crystal & space group & case & theory & result \\
\hline
orthorhombic CaSbNO$_2$ & Ima2 & with the lattice vectors of SrSbNO$_2$ & r2SCAN meta-GGA & mean nearest-neighbour distance 2.144 Å; average of the 8 shortest interatomic distances from the Ca site 2.684 Å \\
VPSe & Immm & on the lattice of NbPSe & DFT (PBEsol) & mean nearest-neighbour distance 2.538 Å; average of the 9 shortest interatomic distances from the V site 2.644 Å \\
cubic dicalcium stannide (Ca$_2$Sn) & Fm-3m & with the lattice vectors of Ca$_2$Ge & r2SCAN meta-GGA & mean nearest-neighbour distance 3.106 Å; average of the 8 shortest interatomic distances from the Sn site 3.106 Å \\
Zn4Al & Cmmm & on the lattice of Au4Al & r2SCAN meta-GGA & mean nearest-neighbour distance 2.678 Å; average of the 11 shortest interatomic distances from the Zn site 2.878 Å \\
rhombohedral Cd$_6$ZnSe$_7$ & R3m & with the lattice vectors of Cd$_6$ZnS$_7$ & r2SCAN meta-GGA & mean nearest-neighbour distance 2.501 Å; average of the 4 shortest interatomic distances from the Se site 2.518 Å \\
orthorhombic PbZn$_3$SeTe$_3$ & Pmm2 & with the lattice vectors of PbCd$_3$SeTe$_3$ & r2SCAN meta-GGA & mean nearest-neighbour distance 2.753 Å; average of the 4 shortest interatomic distances from the Zn site 2.791 Å \\
hexagonal Mo$_3$WN$_4$ & P-6m2 & uniaxial ε_[11-20] = +1.6%, ε$_⊥$ = 0 & r2SCAN meta-GGA & mean nearest-neighbour distance 2.165 Å; minimum distance from W to its nearest neighbors 2.167 Å; largest W–ligand distance in the first coordination shell 2.179 Å \\
CaRu2SiP & I4mm & on the lattice of SrRu2SiP & r2SCAN meta-GGA & mean nearest-neighbour distance 2.531 Å; average of the 22 shortest interatomic distances from the Ca site 3.509 Å \\
hexagonal Mo$_2$Si$_2$C & P6$_3$/mmc & with the lattice vectors of Mo$_2$Ga$_2$C & r2SCAN meta-GGA & mean nearest-neighbour distance 2.290 Å; average of the 10 shortest interatomic distances from the Si site 2.870 Å \\
orthorhombic Ta$_2$AuAl & Cmm2 & with the lattice vectors of Ta$_2$AuZn & r2SCAN meta-GGA & mean nearest-neighbour distance 2.741 Å; average of the 12 shortest interatomic distances from the Al site 2.836 Å \\
rhombohedral ZnZr$_2$N & R3m & with the lattice vectors of MgZr$_2$N & r2SCAN meta-GGA & mean nearest-neighbour distance 2.516 Å; average of the 12 shortest interatomic distances from the Zn site 3.250 Å \\
A15 V$_3$Sn & - & uniaxial ε_[110] = -1.5%, ε$_⊥$ = 0 & r2SCAN meta-GGA & mean nearest-neighbour distance 2.519 Å; minimum distance from Sn to its nearest neighbors 2.741 Å; largest Sn–ligand distance in the first coordination shell 2.751 Å \\
rhombohedral Zr$_2$Ir$_3$Al$_2$ & R-3m & with the lattice vectors of Zr$_2$Ir$_3$In$_2$ & r2SCAN meta-GGA & mean nearest-neighbour distance 2.686 Å; average of the 11 shortest interatomic distances from the Al site 2.985 Å \\
orthorhombic In$_3$BP$_4$ & Pmm2 & with the lattice vectors of Ga$_3$BP$_4$ & HSE06 hybrid DFT & mean nearest-neighbour distance 2.148 Å; average of the 4 shortest interatomic distances from the In site 2.390 Å \\
rhombohedral BaRuPb$_2$O$_6$ & R-3 & with the lattice vectors of CaRuPb$_2$O$_6$ & r2SCAN meta-GGA & mean nearest-neighbour distance 2.033 Å; average of the 6 shortest interatomic distances from the Ba site 2.466 Å \\
monoclinic In$_2$TeS$_4$ & C2/m & (001) in-plane biaxial strain of -2.25%, no out-of-plane cell relaxation & HSE06+D3 & mean nearest-neighbour distance 2.462 Å; minimum distance from S to its nearest neighbors 2.392 Å; largest S–ligand distance in the first coordination shell 2.560 Å \\
orthorhombic MgCaO$_2$ & Pmmn & with the lattice vectors of MgCdO$_2$ & r2SCAN meta-GGA & mean nearest-neighbour distance 2.153 Å; average of the 6 shortest interatomic distances from the Ca site 2.321 Å \\
triclinic TaN$_2$F$_4$ & P-1 & uniaxial ε_[001] = +3%, ε$_⊥$ = 0 & rVV10 & mean nearest-neighbour distance 1.726 Å; minimum distance from N to its nearest neighbors 1.104 Å; largest N–ligand distance in the first coordination shell 1.104 Å \\
tetragonal KBaSeBr & P4/mmm & with the lattice vectors of KBaSeCl & r2SCAN meta-GGA & mean nearest-neighbour distance 3.249 Å; average of the 6 shortest interatomic distances from the Br site 3.255 Å \\
orthorhombic GeSiO$_4$ & Cmmm & +1.5% [001]/[100] shear strain & r2SCAN meta-GGA & mean nearest-neighbour distance 1.802 Å; minimum distance from Si to its nearest neighbors 1.794 Å; largest Si–ligand distance in the first coordination shell 1.795 Å \\
Na2CdSTe & P3m1 & +1.12% shear strain between [1-100] and [0001] & HSE06 hybrid DFT & mean nearest-neighbour distance 2.738 Å; minimum distance from S to its nearest neighbors 2.540 Å; largest S–ligand distance in the first coordination shell 3.034 Å \\
tetragonal Ti$_2$ZrZn$_3$ & P4/mmm & with the lattice vectors of Ti$_2$NbZn$_3$ & r2SCAN meta-GGA & mean nearest-neighbour distance 2.736 Å; average of the 12 shortest interatomic distances from the Zr site 2.870 Å \\
triclinic zinc monoarsenide (ZnAs) & P-1 & with the lattice vectors of ZnP & r2SCAN meta-GGA & mean nearest-neighbour distance 2.341 Å; average of the 5 shortest interatomic distances from the As site 2.451 Å \\
Li2CaMgBr4Cl2 & P1 & +2% uniaxial strain along [010], other dimensions held & r2SCAN meta-GGA & mean nearest-neighbour distance 2.570 Å; minimum distance from Ca to its nearest neighbors 2.714 Å; largest Ca–ligand distance in the first coordination shell 2.940 Å \\
monoclinic SnSi$_7$ & Cm & (001) in-plane biaxial strain of +1.6%, no out-of-plane cell relaxation & HSE06 hybrid DFT & mean nearest-neighbour distance 2.398 Å; minimum distance from Sn to its nearest neighbors 2.545 Å; largest Sn–ligand distance in the first coordination shell 2.608 Å \\
trigonal SrBi$_2$S$_6$ & P-31m & uniaxial ε_[1-100] = +2%, ε$_⊥$ = 0 & r2SCAN meta-GGA & mean nearest-neighbour distance 2.675 Å; minimum distance from S to its nearest neighbors 2.626 Å; largest S–ligand distance in the first coordination shell 2.640 Å \\
hexagonal CuCNSe & P6$_3$mc & with the lattice vectors of CuCNS & DFT (PBEsol) & mean nearest-neighbour distance 1.482 Å; average first-shell bond length around the Se site 1.788 Å \\
hexagonal manganese diselenide (MnSe$_2$) & P6$_3$/mmc & with the lattice vectors of VSe$_2$ & r2SCAN+rVV10 & mean nearest-neighbour distance 2.485 Å; average of the 6 shortest interatomic distances from the Mn site 2.485 Å \\
tetragonal In$_2$YSi$_2$ & I4/mmm & with the lattice vectors of Mg$_2$YSi$_2$ & r2SCAN meta-GGA & mean nearest-neighbour distance 2.604 Å; average of the 8 shortest interatomic distances from the In site 2.853 Å \\
Sc2S3 & Immm & on the lattice of Sc2Se3 & r2SCAN meta-GGA & mean nearest-neighbour distance 2.603 Å; average of the 4 shortest interatomic distances from the S site 2.668 Å \\
rhombohedral H$_3$SBr & R3m & uniaxial ε_[1-100] = +3%, ε$_⊥$ = 0 & HSE06+D3 & mean nearest-neighbour distance 1.554 Å; minimum distance from H to its nearest neighbors 1.380 Å; largest H–ligand distance in the first coordination shell 1.387 Å \\
monoclinic SnSi$_3$Ge$_6$ & Cm & +1.12% [010]/[100] shear strain & HSE06 hybrid DFT & mean nearest-neighbour distance 2.421 Å; minimum distance from Si to its nearest neighbors 2.398 Å; largest Si–ligand distance in the first coordination shell 2.583 Å \\